Computed values

Compound & Case & Method & Remark & Electron energy at the peak of the ionization cross section [eV] \\
\hline
gaseous GaCl(NMe2) & name: chloro(dimethylamido)gallium & binary-encounter-Bethe (BEB) theory on G0W0 levels//ωB97X-D3(BJ) & not checked against measurements & 72 \\
gaseous C2H5I & name: iodoethane & binary-encounter-Bethe (BEB) theory on G0W0 levels//ωB97X-D3(BJ) & not checked against measurements & 62 \\
gaseous Si(NMe2)2(OMe) & name: bis(dimethylamido)(methoxo)silicon & binary-encounter-Bethe (BEB) theory on G0W0 levels//ωB97X-D3(BJ) & not checked against measurements & 74 \\
gaseous SnF4(OH2) & name: aquatetrafluorotin & binary-encounter-Bethe (BEB) theory on G0W0 levels//ωB97X-D3(BJ) & not checked against measurements & 108 \\
gaseous SnH(OMe)2 & name: hydridodimethoxotin & binary-encounter-Bethe (BEB) theory on G0W0 levels//ωB97X-D3(BJ) & not checked against measurements & 75 \\
gaseous SiCpH2 & name: (cyclopentadienyl)dihydridosilicon & binary-encounter-Bethe (BEB) theory on G0W0 levels//ωB97X-D3(BJ) & not checked against measurements & 66 \\
gaseous SiMe2Ph & name: dimethyl(phenyl)silicon & binary-encounter-Bethe (BEB) theory on G0W0 levels//ωB97X-D3(BJ) & not checked against measurements & 68 \\
gaseous AlH(SH) & name: hydrido(sulfanyl)aluminium & binary-encounter-Bethe (BEB) theory on G0W0 levels//ωB97X-D3(BJ) & not checked against measurements & 54 \\
gaseous [MgBr2]2 & name: magnesium dibromide dimer & binary-encounter-Bethe (BEB) theory on G0W0 levels//ωB97X-D3(BJ) & not checked against measurements & 58 \\
gaseous GeF2(NH2) & name: amidodifluorogermanium & binary-encounter-Bethe (BEB) theory on G0W0 levels//ωB97X-D3(BJ) & not checked against measurements & 92 \\
gaseous CF2I & name: difluoroiodomethyl radical & binary-encounter-Bethe (BEB) theory on G0W0 levels//ωB97X-D3(BJ) & not checked against measurements & 78 \\
gaseous CBrI3 & name: bromotriiodomethane & binary-encounter-Bethe (BEB) theory on G0W0 levels//ωB97X-D3(BJ) & not checked against measurements & 56 \\
gaseous GaCl(OMe) & name: chloro(methoxo)gallium & binary-encounter-Bethe (BEB) theory on G0W0 levels//ωB97X-D3(BJ) & not checked against measurements & 77 \\
gaseous SnH3F & name: fluorotrihydridotin & binary-encounter-Bethe (BEB) theory on G0W0 levels//ωB97X-D3(BJ) & not checked against measurements & 78 \\
gaseous GaMe2(NMe2) & name: (dimethylamido)dimethylgallium & binary-encounter-Bethe (BEB) theory on G0W0 levels//ωB97X-D3(BJ) & not checked against measurements & 74 \\
gaseous ZnFCl & name: chlorofluorozinc & binary-encounter-Bethe (BEB) theory on G0W0 levels//ωB97X-D3(BJ) & not checked against measurements & 95 \\